First-principles data

[DFT-r2SCAN] Pd7SnGe2 (space group I4/mmm): lattice constant a = 4.030 Å, lattice constant c = 19.95 Å, density = 10.34 g/cm³, mean distance to the nearest neighbour = 2.565 Å, shortest distance between two atoms = 2.484 Å
[PET-OMat-S (machine-learned potential)] Zr2Ti3RuN6 (space group C2/m), (010) surface, 9.2 Å film: surface energy = 2.19 J/m²
[rVV10] NbTeBr3 (space group P2/c), As substituting for Te, 1 in 8: net spin moment of the cell = 1 μB, largest spin moment on one atom = 0.313 μB
[DFT-PBEsol] Sc4Ga2CN (space group P-3m1), neutral Ga-on-Sc antisite (next to 3 N), 32-atom cell: density of states within about 0.4 eV of the Fermi level = 0.488 states/eV per atom
[DFT-r2SCAN] HfFe6Ge4Si2 (space group P6/mmm, hexagonal) (remark: doubtful: this method may have relaxed the cell to another structure than the given one): density of states within about 0.4 eV of the Fermi level = 0.461 states/eV per atom, largest spin moment on one atom = 2.356 μB
[DFT-r2SCAN] MgSc5Pt4 (space group P4/mmm, tetragonal): lattice constant a = 3.337 Å, lattice constant c = 16.82 Å
[HISS] SrAgIn(10-10) surface (space group P-62m, hexagonal), 6.7 Å film: theoretical band gap = 0.00 eV
[DFT-HSE06] In2BiO2 (space group Fmmm, orthorhombic): theoretical band gap = 0.00 eV
[DFT-PBEsol] Y2Sc2GaN5 (space group R3m, rhombohedral), substitutional Mn impurity at the Sc site (site 2 of 2), 1 in 6 (remark: doubtful): substitution energy = 4.21 eV
[RPA@r2SCAN] Pd6InSn (space group P-6m2, hexagonal): formation energy = -0.54 eV per atom
[DFT-r2SCAN] Mg5Pt2(0 0 1) surface (space group C2/c, monoclinic), 7.5 Å film: surface energy = 1.28 J/m²
[HSE12s] Cu2HgGeSSe3(0 1 0) surface (space group Cm, monoclinic), 16.1 Å film: theoretical smallest direct gap = 1.298 eV